First-principles data

H–Si pair (neutral atoms, isolated), lowest electronic state found, head-on collision, vs. center-of-mass energy / scalar-relativistic r²SCAN (remark: not checked against measurements) / distance of closest approach r$_{0}$ at E = 1000 eV 0.1094 Å